Simulation summary

DFT-PBEsol run on SrCaTi4O10 [P1] (remark: doubtful) finished: reciprocal of the direction-averaged inverse hole effective mass = 3.967 m₀
DFT (r2SCAN) run on Ga5Al3As8 [R3m], R3m order with 12% unlike pairs finished: cell volume per atom = 22.8 Å³ per atom
rVV10 run on TaW2Se4Te2 [P3m1, no. 156] finished: cell volume per atom = 23.9 Å³ per atom
DFT (LDA) run on KAuCl4 (potassium tetrachloroaurate) [C2/c, no. 15], same cell size and shape as RbAuCl4 (remark: doubtful) finished: electron effective mass = 4.84 m₀
TASK run on ordered Ga2Al1.5In0.5As3Bi [Cm, no. 8] finished: calculated bandgap = 0.72 eV
SevenNet-0 (machine-learned potential) run on Pb6Zn2TeSSe6 [I4mm] finished: cell volume per atom = 28.5 Å³ per atom
DFT (r2SCAN) run on Bi2InO4F [C2/m, no. 12], -0.8% biaxial strain parallel to (001) finished: longest O bond length in the first coordination shell = 2.509 Å, out-of-plane strain normal to (001) = 0.606 %
DFT (r2SCAN) run on BaAl2TiO6 [R-3, no. 148] (remark: doubtful) finished: electron effective mass = 2.62 m₀
PET-OMat-S (machine-learned potential) run on CsBiS2 [R3m] finished: bulk modulus B0 = 35 GPa
hybrid DFT (HSE06) run on ordered CsBa0.5Sr0.5TeF [P4mm, no. 99], pressurized to 1.5 GPa finished: cell volume per atom = 31.5 Å³ per atom
DFT (r2SCAN) run on ZrPdGe [Pnma] finished: cell volume per atom = 17.1 Å³ per atom
r²SCAN+rVV10 run on ZrTe5 (zirconium pentatelluride) [Cmcm, no. 63] finished: cell volume per atom = 33.9 Å³ per atom
DFT-PBEsol run on TiPdGe [Pnma, no. 62] finished: Debye temperature derived from elastic moduli = 412.4 K
DFT (r2SCAN) run on Cr3Si-type trimolybdenum silicide, +3% biaxial strain parallel to (001) (remark: doubtful: two programs disagree under PBEsol) finished: optical extinction coefficient at a wavelength of 589 nm = 3.713
DFT (r2SCAN) run on TaW2 [Fd-3m, no. 227] finished: cell volume per atom = 17.3 Å³ per atom
OFR2 run on Mg3Y3PtCu2 [P-62m], at 4 GPa finished: cell volume per atom = 19.9 Å³ per atom